| crystal | space group | system | method | result |
|---|---|---|---|---|
| Zr4AuGaN2 | P-6m2 | - | PBEsol | D(E) averaged from about 0.2 eV below to about 0.2 eV above EF 0.504 states/eV per atom; Voigt–Reuss–Hill shear modulus 72.20 GPa; aggregate Young's modulus Y (VRH) 188.9 GPa; stiffness matrix element C11 261.5 GPa; stiffness matrix element C12 110.8 GPa; stiffness matrix element C13 114.9 GPa |
| Mn2Ga5 | - | film, in (100) orientation,, ≈9-Å-thick layer | r2SCAN | D(E) averaged from about 0.2 eV below to about 0.2 eV above EF 0.477 states/eV per atom; spin polarization near the Fermi level -17.59 %; maximum atom-resolved spin moment 3.655 Bohr magnetons |